First-principles data

Mn segregated to the coincidence interface between Cu(111) and Mo(110), substituting on the most open Cu site, one solute atom per 1.11 nm², matched at 10:8 surface cells, rotated by 5.3°, Mo strained by 0.3% and -1.7%; r2SCAN (remark: not checked against measurements; an idealized interface, with no sites tried inside the Mo); E_seg relative to a substitutional site in bulk Cu (negative if bound) -0.14 eV